First-principles data

## C15 NbCo2 (Fd-3m)
vdW-DF-cx results
formation enthalpy: -0.18 eV atom⁻¹
measured: formation enthalpy -13.7 kcal/mol, or -0.198 eV/atom (298 K)